Calculated properties

Within HSE06, AgSbSe in Pnma is found to have a calculated band gap of 0.68 eV.

Within r2SCAN, Bi12HfO20 in I23 is found to have a calculated band gap of 2.69 eV.